First-principles data

compound & space group & system & functional & remark & surface energy [J/m2] \\
\hline
TaNiB & P$\bar{6}$2m & (20$\bar{2}$1) surface, non-spin-polarized & DFT (r2SCAN) & - & 3.10 \\
CaMnNbN$_{3}$ & Cc & (110) surface & DFT (r2SCAN) & may be polar & 1.42 \\
Mg$_{3}$Co$_{2}$Ru & Fd$\bar{3}$m & (331) surface & DFT (r2SCAN) & - & 1.41 \\
Si(SeO$_{3}$)$_{2}$ & P6$_{3}$mc & (11$\bar{2}$2) surface & DFT (r2SCAN) & - & 0.30 \\
Pt$_{3}$AlO$_{2}$ & P3m1 & (01$\bar{1}$3) surface & DFT (r2SCAN) & - & 1.57 \\
KTcO(AsO$_{4}$) & C2/c & (11$\bar{1}$) surface & DFT (r2SCAN) & - & 0.54 \\
Mn$_{2}$GaGe & I4/mmm & (100) surface & DFT (r2SCAN) & - & 0.88 \\
Ta$_{2}$OsSi & P4$_{2}$/n & (100) surface & DFT (r2SCAN) & - & 2.46 \\
RbTiTe2 & R-3m & (10-14) surface & DFT (r2SCAN) & - & 0.15 \\
Nb2Tc & I4/mmm & (103) surface & DFT (r2SCAN) & - & 2.68 \\
FeIr$_{4}$Al$_{2}$B & Amm2 & (015) surface & DFT (r2SCAN) & - & 2.00 \\
CePtAl & Imm2 & (121) surface & DFT (r2SCAN) & - & 1.11 \\
Nb$_{4}$BN$_{2}$ & Cmcm & (130) surface & DFT (r2SCAN) & - & 1.98 \\
Sr$_{4}$Tc$_{5}$O$_{15}$ & R$\bar{3}$m & (0001) surface & DFT (r2SCAN) & - & 1.41 \\
Tb$_{6}$Al$_{3}$Sb & Pmc2$_{1}$ & (101) surface & DFT (r2SCAN) & - & 1.13 \\
half-Heusler LiMgBi & - & (331) surface & r2SCAN+rVV10 & - & 0.58 \\
ZrMo3B2C2 & Amm2 & (110) surface & DFT (r2SCAN) & - & 2.02 \\
Mn$_{5}$Si$_{3}$C & P6$_{3}$/mcm & (0001) surface & DFT (r2SCAN) & - & 1.88 \\
Bi2Sb2TeSe5 & P21/m & (301) surface & r2SCAN+rVV10 & - & 0.30 \\
BaSbSe2S & P21/c & (001) surface & r2SCAN+rVV10 & - & 0.21 \\
HgSe & P4$_{2}$/mnm & (201) surface & r2SCAN+rVV10 & - & 0.24 \\
Ca$_{2}$SiO$_{4}$ & Pbam & (011) surface & DFT (r2SCAN) & perhaps lowered by a distortion & 0.32 \\
Co$_{3}$Ni$_{4}$Ge & R$\bar{3}$m & (0001) surface & DFT (r2SCAN) & - & 1.79 \\
Al$_{2}$W$_{3}$N$_{6}$ & P6$_{3}$/mcm & (0001) surface & DFT (r2SCAN) & may be polar & 3.57 \\
Na2HgO2 & I4/mmm & (211) surface & DFT (r2SCAN) & - & 0.42 \\
FeRuIr & P3m1 & (01$\bar{1}$1) surface & DFT (r2SCAN) & - & 2.39 \\
MnFe$_{6}$Si & Cmmm & (100) surface & DFT (r2SCAN) & - & 2.31 \\
YAlCO & P6$_{3}$mc & (21$\bar{3}$0) surface & DFT (r2SCAN) & - & 1.62 \\
TaMnFe$_{3}$Ge & P6$_{3}$mc & (11$\bar{2}$1) surface & r2SCAN+rVV10 & - & 2.68 \\
L10 PtHg & - & (210) surface & DFT (r2SCAN) & - & 0.87 \\
Zr$_{3}$P$_{6}$O$_{17}$F$_{8}$ & P2$_{1}$/m & (10$\bar{1}$) surface & r2SCAN+rVV10 & - & 0.14 \\
Mg$_{3}$V$_{7}$Si$_{5}$O$_{20}$ & C2/m & (11$\bar{1}$) surface & r2SCAN+U & may be polar & 1.97 \\